Simulation summary

- zincblende gallium arsenide (space group #216), W interstitial, charge +3, spin 3/2, about Td symmetry, nucleus: As with 4 Ga at 2.45 to 2.47 Å, 6.33 Å from the atom with the most spin, mean of 24 alike: hybrid DFT (HSE06) ⁷⁵As nuclear quadrupole coupling constant 13.2 MHz, asymmetry of the EFG tensor 0.55, integrated spin magnetization in the atom's Voronoi volume 0.002 electrons, site-projected net spin of p character (PAW sphere) 0.001 electrons